DFT results

Compound & Space group & Case & Method & Remark & Result \\
\hline
monoclinic GaInO4Zn & P2/m & Zn vacancy, Ga and Zn ordered in rows, charge +1, spin 1/2, about C1 symmetry, nucleus: O with 2 Ga at 1.82 to 1.99 Å and 1 Zn at 1.92 Å, 2.93 Å from the atom with the most spin & PBEsol on HSE06 geometries & the state is in doubt & ¹⁷O isotropic hyperfine coupling constant -4.77 MHz; electron–nuclear dipolar coupling constant T for ¹⁷O (A∥ = A_iso + 2T) -6.34 MHz; electric quadrupole interaction constant eQV_zz/h of O-17 3.27 MHz; atomic spin population (Voronoi partitioning) 0.039 electrons \\
CH3O adlayer on the Ru(10-15) surface & - & simulation cell of 1.35 nm² in the surface plane & rev-vdW-DF2 & at best metastable in rev-vdW-DF2; a forced packing, past saturation & mean energy of formation per adspecies at a surface density of 12.6 nm⁻², relative to CH4(g), H2O(g) and H2(g) 1.28 eV \\